r²SCAN+rVV10 predicts that a-Zr0.69Hf0.31O0.9N0.73 (remark: a learned potential made the glass) has a ρ of 6.978 g/cm3, a Young's modulus of 150 GPa, a mean number of nearest neighbours around a cation of 6.00, a mean nearest-neighbour bond distance of 2.158 Å and a formation energy of -2.74 eV atom⁻¹. r²SCAN+rVV10 gives a-Se45As28S21Si6 (remark: a learned potential made the glass) a ρ of 3.758 g/cm3, a Young's modulus of 12.6 GPa, a mean coordination number ⟨r⟩ of 2.40, a mean nearest-neighbour bond distance of 2.340 Å and a formation energy of -0.119 eV atom⁻¹. r²SCAN+rVV10 gives a-Se36Ge35Sb29 (remark: a learned potential made the glass) a ρ of 5.239 g/cm3, a Young's modulus of 31.2 GPa, a mean coordination number ⟨r⟩ of 3.05, a mean nearest-neighbour bond distance of 2.593 Å and a formation energy of -0.0376 eV atom⁻¹. r²SCAN+rVV10 predicts that a-Al2O3-P2O5-B2O3 (molar ratio 65:24:11) (remark: a learned potential made the glass) has a ρ of 2.751 g/cm3, a Young's modulus of 97.9 GPa, a mean number of nearest neighbours around a cation of 4.21, a mean nearest-neighbour bond distance of 1.698 Å and a formation energy of -2.92 eV atom⁻¹.